Simulation summary

Task: estimate the r2SCAN meta-GGA result for NaCuZnGa3 (C2/m).
Answer: shear modulus 42 GPa and Young's modulus 102 GPa

Q: What does HSE06 hybrid DFT give for RbCu2TaTe4 (Ama2)?
A: The computed least direct gap is 1.89 eV and the computed band gap with spin-orbit coupling is 1.77 eV.

Q: What does r2SCAN meta-GGA give for Ca2Co12P7 (P-6)?
A: The energy of formation is -0.6 eV/atom.

Q: What does HSE06 hybrid DFT give for CsLuCdTe3 (Cmcm)?
A: The computed band gap is 2.2 eV.